DFT results

1. clean (0001) facet of Ru, reaction Ru(cymene)(chd) → Ru(cymene)* + chd* (Ru(cymene)(chd) = (1,3-cyclohexadiene)(p-cymene)ruthenium) at a full inhibitor layer of (dimethylamino)trimethylsilane (bound by SiMe3(NMe2) → SiC5H14N* + ½ H2; 1.9 per nm²), less one molecule per cell,, 1.57 nm² of surface per supercell: r2SCAN+rVV10 (remark: a spectator ligand has slipped on or left its metal; an unconfirmed saddle) shortest of 5 reacting Ru–C distances in the TS geometry 2.11 angstrom, rTS(Ru–C), longest of 5 reacting contacts 2.95 angstrom, Ru–Ru distance at the reaction center in the transition-state structure 2.63 angstrom
2. bare Pt(111), reaction Ru(tmm)(CO)3 → Ru(tmm)(CO)2* + CO* (Ru(tmm)(CO)3 = tricarbonyl(trimethylenemethane)ruthenium) at a full inhibitor layer of aniline (bound by aniline → aniline*; 1.8 per nm²), less one molecule per cell,, 1.67 nm² cell: r2SCAN+rVV10 reacting Ru–C bond distance at the saddle point 2.70 angstrom, reacting Ru–Pt bond distance at the saddle point 2.62 angstrom, reacting C–Pt bond distance at the saddle point 1.86 angstrom